According to EAM (force field), intermetallic Co2NiCu in I4/mmm, no. 139 has a bulk modulus of 168 GPa.